{"compound": "WTe2", "space_group": "#160", "method": "r²SCAN+rVV10", "average atomic basin volume of tungsten from Bader analysis [Å3]": 16.8, "average atomic basin volume of tellurium from Bader analysis [Å3]": 30.5}
{"compound": "Al2Ir3La5", "space_group": "#199", "method": "DFT (r2SCAN)", "average atomic basin volume of lanthanum from Bader analysis [Å3]": 24.0, "average atomic basin volume of iridium from Bader analysis [Å3]": 34.3, "average atomic basin volume of aluminum from Bader analysis [Å3]": 14.6}
{"compound": "BaRuRhGe2", "space_group": "I-4m2", "method": "DFT (r2SCAN)", "average atomic basin volume of barium from Bader analysis [Å3]": 25.7, "average atomic basin volume of ruthenium from Bader analysis [Å3]": 19.9, "average atomic basin volume of rhodium from Bader analysis [Å3]": 20.0, "average atomic basin volume of germanium from Bader analysis [Å3]": 20.1}
{"compound": "Pd3MgCa4", "space_group": "#140", "method": "DFT (r2SCAN)", "average atomic basin volume of calcium from Bader analysis [Å3]": 15.2, "average atomic basin volume of magnesium from Bader analysis [Å3]": 8.9, "average atomic basin volume of palladium from Bader analysis [Å3]": 39.1}
{"compound": "La2IBr2", "space_group": "#12", "method": "r²SCAN+rVV10", "average atomic basin volume of lanthanum from Bader analysis [Å3]": 26.3, "average atomic basin volume of iodine from Bader analysis [Å3]": 46.9, "average atomic basin volume of bromine from Bader analysis [Å3]": 33.0}
{"compound": "Mn2As", "space_group": "#6", "method": "DFT (r2SCAN)", "average atomic basin volume of manganese from Bader analysis [Å3]": 12.5, "average atomic basin volume of arsenic from Bader analysis [Å3]": 20.9}
{"compound": "VMn2Cl6", "space_group": "#12", "method": "r²SCAN+U+rVV10", "average atomic basin volume of manganese from Bader analysis [Å3]": 11.1, "average atomic basin volume of vanadium from Bader analysis [Å3]": 11.3, "average atomic basin volume of chlorine from Bader analysis [Å3]": 28.0}
{"compound": "ZrScLa2P4", "space_group": "#10", "method": "DFT (r2SCAN)", "average atomic basin volume of lanthanum from Bader analysis [Å3]": 21.4, "average atomic basin volume of scandium from Bader analysis [Å3]": 11.2, "average atomic basin volume of zirconium from Bader analysis [Å3]": 14.3, "average atomic basin volume of phosphorus from Bader analysis [Å3]": 28.4}
{"compound": "In6Pd6Sr", "space_group": "#71", "method": "DFT (r2SCAN)", "average atomic basin volume of strontium from Bader analysis [Å3]": 18.1, "average atomic basin volume of palladium from Bader analysis [Å3]": 19.3, "average atomic basin volume of indium from Bader analysis [Å3]": 19.8}
{"compound": "Nb5S4", "space_group": "I4/m", "method": "DFT (r2SCAN)", "average atomic basin volume of niobium from Bader analysis [Å3]": 14.3, "average atomic basin volume of sulfur from Bader analysis [Å3]": 21.0}
{"compound": "SrBO3H", "space_group": "#14", "method": "DFT (r2SCAN)", "average atomic basin volume of strontium from Bader analysis [Å3]": 17.3, "average atomic basin volume of hydrogen from Bader analysis [Å3]": 1.4, "average atomic basin volume of boron from Bader analysis [Å3]": 1.7, "average atomic basin volume of oxygen from Bader analysis [Å3]": 17.0}
{"compound": "RhRuNi", "space_group": "#44", "method": "DFT (r2SCAN)", "average atomic basin volume of nickel from Bader analysis [Å3]": 10.3, "average atomic basin volume of ruthenium from Bader analysis [Å3]": 13.6, "average atomic basin volume of rhodium from Bader analysis [Å3]": 13.9}
{"compound": "HgNaKI4", "space_group": "#11", "method": "r²SCAN+rVV10", "average atomic basin volume of potassium from Bader analysis [Å3]": 23.3, "average atomic basin volume of sodium from Bader analysis [Å3]": 11.4, "average atomic basin volume of mercury from Bader analysis [Å3]": 26.7, "average atomic basin volume of iodine from Bader analysis [Å3]": 53.4}
{"compound": "Sc2Pt4InAl", "space_group": "P-3m1", "method": "DFT (r2SCAN)", "average atomic basin volume of scandium from Bader analysis [Å3]": 10.7, "average atomic basin volume of platinum from Bader analysis [Å3]": 24.5, "average atomic basin volume of indium from Bader analysis [Å3]": 16.3, "average atomic basin volume of aluminum from Bader analysis [Å3]": 7.4}
{"compound": "AlCuBr4", "space_group": "#112", "method": "r²SCAN+rVV10", "average atomic basin volume of copper from Bader analysis [Å3]": 15.7, "average atomic basin volume of aluminum from Bader analysis [Å3]": 5.4, "average atomic basin volume of bromine from Bader analysis [Å3]": 36.4}
{"compound": "IrRh3Ni4", "space_group": "#12", "method": "DFT (r2SCAN)", "average atomic basin volume of nickel from Bader analysis [Å3]": 10.3, "average atomic basin volume of rhodium from Bader analysis [Å3]": 14.3, "average atomic basin volume of iridium from Bader analysis [Å3]": 16.1}
{"compound": "CuNi3Se4", "space_group": "P-4m2", "method": "DFT (r2SCAN)", "average atomic basin volume of copper from Bader analysis [Å3]": 14.1, "average atomic basin volume of nickel from Bader analysis [Å3]": 13.5, "average atomic basin volume of selenium from Bader analysis [Å3]": 24.5}
{"compound": "IrCoV2", "space_group": "#123", "method": "DFT (r2SCAN)", "average atomic basin volume of vanadium from Bader analysis [Å3]": 9.6, "average atomic basin volume of cobalt from Bader analysis [Å3]": 12.4, "average atomic basin volume of iridium from Bader analysis [Å3]": 19.3}
{"compound": "C16H16N4O3", "space_group": "#2", "method": "r²SCAN+rVV10", "average atomic basin volume of carbon from Bader analysis [Å3]": 9.6, "average atomic basin volume of hydrogen from Bader analysis [Å3]": 5.9, "average atomic basin volume of oxygen from Bader analysis [Å3]": 16.8, "average atomic basin volume of nitrogen from Bader analysis [Å3]": 15.3}
{"compound": "Pb2CoTeO6", "space_group": "R-3", "method": "r²SCAN+U", "average atomic basin volume of lead from Bader analysis [Å3]": 19.2, "average atomic basin volume of cobalt from Bader analysis [Å3]": 9.0, "average atomic basin volume of tellurium from Bader analysis [Å3]": 8.3, "average atomic basin volume of oxygen from Bader analysis [Å3]": 12.3}
{"compound": "Bi2O(PO4)", "space_group": "C2/c", "method": "DFT (r2SCAN)", "average atomic basin volume of bismuth from Bader analysis [Å3]": 24.4, "average atomic basin volume of phosphorus from Bader analysis [Å3]": 2.9, "average atomic basin volume of oxygen from Bader analysis [Å3]": 16.4}
{"compound": "LiCa3OsO6", "space_group": "R-3c", "method": "DFT (r2SCAN)", "average atomic basin volume of lithium from Bader analysis [Å3]": 3.3, "average atomic basin volume of calcium from Bader analysis [Å3]": 11.6, "average atomic basin volume of osmium from Bader analysis [Å3]": 10.3, "average atomic basin volume of oxygen from Bader analysis [Å3]": 14.1}
{"compound": "NH4PbI3", "space_group": "Pnma", "method": "r²SCAN+rVV10", "average atomic basin volume of nitrogen from Bader analysis [Å3]": 16.6, "average atomic basin volume of hydrogen from Bader analysis [Å3]": 3.5, "average atomic basin volume of lead from Bader analysis [Å3]": 26.8, "average atomic basin volume of iodine from Bader analysis [Å3]": 50.9}
{"compound": "MnHf3", "space_group": "#71", "method": "DFT (r2SCAN)", "average atomic basin volume of hafnium from Bader analysis [Å3]": 18.5, "average atomic basin volume of manganese from Bader analysis [Å3]": 20.5}